Calculated properties

Compound & Case & Theory & Remark & Bader charge of the reacting C atom at the transition state [e] \\
\hline
clean Ru(0001) & reaction Ru(chd)(CO)3 → Ru(chd)(CO)2* + CO* (Ru(chd)(CO)3 = tricarbonyl(1,3-cyclohexadiene)ruthenium) at a full inhibitor layer of pyridine (bound by pyridine → pyridine*; 2.5 per nm²), surface cell area 1.57 nm² & r2SCAN+rVV10 & the inhibitors move aside, over an unknown barrier & 0.67 \\